First-principles data

rev-vdW-DF2 run on TaS2 (Cm, No. 8) finished: density of states N(E) averaged over approximately E_F ± 0.4 eV = 0.521 states/eV per atom
r2SCAN run on PbSnTe2 (Pmma, No. 51), neutral Sn-on-Pb antisite (SnPb), 32-atom simulation cell finished: density of states N(E) averaged over approximately E_F ± 0.4 eV = 0.161 states/eV per atom
AM05 run on NiAgCu2 (P4/mmm, No. 123) finished: density of states N(E) averaged over approximately E_F ± 0.4 eV = 0.687 states/eV per atom
r2SCAN+rVV10 run on D03 Fe3Ge, Ni at the Ge position (NiGe), site fraction 1/8 finished: density of states N(E) averaged over approximately E_F ± 0.4 eV = 0.800 states/eV per atom, spin polarization ratio near the Fermi energy = -53.97 %, net spin magnetization integrated over the cell = 59.49 μB, maximum atom-resolved spin moment = 2.719 μB
r2SCAN run on Cr2GaC MAX phase, Pb at the Ga position (PbGa), 12.5% Pb doping finished: density of states N(E) averaged over approximately E_F ± 0.4 eV = 0.540 states/eV per atom, spin polarization ratio near the Fermi energy = 18.61 %, maximum atom-resolved spin moment = 2.061 μB
PBEsol run on Nb8V2Mo (C2/m, No. 12) finished: density of states N(E) averaged over approximately E_F ± 0.4 eV = 1.279 states/eV per atom, isotropic shear modulus μ (Hill approximation) = 40.33 GPa, Hill Young's modulus E_H = 113.0 GPa, Voigt-Reuss-Hill Poisson ratio ν_VRH = 0.401, longitudinal wave velocity of the polycrystalline aggregate = 5.321 km s⁻¹, polycrystalline transverse sound velocity = 2.164 km s⁻¹
SCAN run on Mg6IrPd2 (P-3m1) finished: density of states N(E) averaged over approximately E_F ± 0.4 eV = 0.327 states/eV per atom
r2SCAN+D3(BJ) run on Pt3Te8 (R-3, No. 148), neutral Pt vacancy (VPt), 33-atom simulation cell finished: density of states N(E) averaged over approximately E_F ± 0.4 eV = 0.452 states/eV per atom
PBEsol run on SrY3Zn4 (P4/mmm), neutral Zn-on-Sr antisite, 32-atom cell finished: density of states N(E) averaged over approximately E_F ± 0.4 eV = 0.804 states/eV per atom
PBEsol run on ScFe5Ga7 (Cm, No. 8), neutral Fe vacancy (VFe) (next to 3 Fe and 7 Ga), 26-atom simulation cell finished: density of states N(E) averaged over approximately E_F ± 0.4 eV = 0.640 states/eV per atom, spin polarization ratio near the Fermi energy = -16.21 %, net spin magnetization integrated over the cell = 14.36 μB, maximum atom-resolved spin moment = 2.093 μB
PBEsol run on Ti2V11 (R-3m, No. 166) finished: density of states N(E) averaged over approximately E_F ± 0.4 eV = 1.269 states/eV per atom
LDA run on HfTiAl4 (F-43m, No. 216), Zn at the Al position (ZnAl), site fraction 1/32 finished: density of states N(E) averaged over approximately E_F ± 0.4 eV = 0.431 states/eV per atom
HSEsol run on alpha-FeSi2, Pt at the Si position (PtSi), 6.25% Pt doping finished: density of states N(E) averaged over approximately E_F ± 0.4 eV = 0.168 states/eV per atom
vdW-DF3-opt2 run on TiMo3S5Se3 (Cm, No. 8), Sb at the Mo position (SbMo) (site 3 of 3), site fraction 1/6 finished: density of states N(E) averaged over approximately E_F ± 0.4 eV = 0.324 states/eV per atom
PBEsol run on Co2Ni3Cu2 (I4mm, No. 107) finished: density of states N(E) averaged over approximately E_F ± 0.4 eV = 0.980 states/eV per atom, spin polarization ratio near the Fermi energy = -58.43 %, maximum atom-resolved spin moment = 1.702 μB
LDA run on CaNi2SiAs (I4mm, No. 107) finished: density of states N(E) averaged over approximately E_F ± 0.4 eV = 0.622 states/eV per atom
rev-vdW-DF2 run on CoAl2 (P4/mmm, No. 123), Si at the Al position (SiAl), site fraction 1/16 finished: density of states N(E) averaged over approximately E_F ± 0.4 eV = 0.469 states/eV per atom
LDA run on Ca2InGaN2 (P4mm, No. 99) finished: density of states N(E) averaged over approximately E_F ± 0.4 eV = 0.106 states/eV per atom
HSE12 run on Nb10Ge7 (P-31m, No. 162) finished: density of states N(E) averaged over approximately E_F ± 0.4 eV = 0.384 states/eV per atom
LDA run on AgIn3Sn2S8 (R3m, No. 160), Te at the S position (TeS) (next to 1 Ag, 2 In and 1 Sn), site fraction 1/16 finished: density of states N(E) averaged over approximately E_F ± 0.4 eV = 0.117 states/eV per atom
r2SCAN run on AuSnSb (P3m1, No. 156), neutral Sn-on-Sb antisite (SnSb), 27-atom simulation cell (remark: doubtful) finished: density of states N(E) averaged over approximately E_F ± 0.4 eV = 0.500 states/eV per atom
HSE03 run on TaWMo2 (Imm2, No. 44), neutral W-on-Mo antisite (WMo) (next to 2 Mo, 4 Ta and 2 W), 36-atom simulation cell finished: density of states N(E) averaged over approximately E_F ± 0.4 eV = 0.383 states/eV per atom
mBEEF run on CuAu-type NbIr, Sc at the Ir position (ScIr), site fraction 1/16 finished: density of states N(E) averaged over approximately E_F ± 0.4 eV = 0.730 states/eV per atom
LDA run on NiIn5 (I4/mcm, No. 140), neutral Ni vacancy (VNi), 24-atom simulation cell finished: density of states N(E) averaged over approximately E_F ± 0.4 eV = 0.394 states/eV per atom
r2SCAN run on TiBi (P213, No. 198) finished: density of states N(E) averaged over approximately E_F ± 0.4 eV = 0.643 states/eV per atom
r2SCAN-L run on Ba3ZrRu2O9 (P63/mmc), neutral Ba vacancy (site 2 of 2), 30-atom cell finished: density of states N(E) averaged over approximately E_F ± 0.4 eV = 0.530 states/eV per atom
BEEF-vdW run on Hf4NO (P-1, No. 2) finished: density of states N(E) averaged over approximately E_F ± 0.4 eV = 0.468 states/eV per atom
optB88-vdW run on InAl5N4P2 (Cm, No. 8), neutral Al vacancy (VAl) (site 5 of 5), 36-atom simulation cell finished: density of states N(E) averaged over approximately E_F ± 0.4 eV = 0.119 states/eV per atom
TPSS run on V6CrGe (Pm-3, No. 200) finished: density of states N(E) averaged over approximately E_F ± 0.4 eV = 0.944 states/eV per atom
PBEsol run on Ti2Mn2Ir2ZnAl (P-4m2, No. 115), neutral Al vacancy (VAl), 32-atom simulation cell finished: density of states N(E) averaged over approximately E_F ± 0.4 eV = 0.801 states/eV per atom, spin polarization ratio near the Fermi energy = -60.96 %, net spin magnetization integrated over the cell = 14.42 μB, maximum atom-resolved spin moment = 2.795 μB
HSE06 run on Pd3Cu3In2 (Pmmm, No. 47), Ag at the Pd position (AgPd) (site 2 of 3), site fraction 1/12 finished: density of states N(E) averaged over approximately E_F ± 0.4 eV = 0.277 states/eV per atom
PBEsol run on L12 TiPd3 (Pm-3m), V substituting for Ti, 1 in 8 (remark: doubtful) finished: density of states N(E) averaged over approximately E_F ± 0.4 eV = 0.552 states/eV per atom, net spin magnetization integrated over the cell = 1.845 μB